First-principles data

Sc4InB2N7 in Cm
functional: PBE
unit-cell parameter a: 13.46 Å
b: 3.017 Å
lattice parameter c: 8.387 Å
ρ_calc: 4.150 g/cm3
nearest-neighbor distance averaged over all atoms: 1.869 Å
cell angle beta (conventional cell): 103.1 deg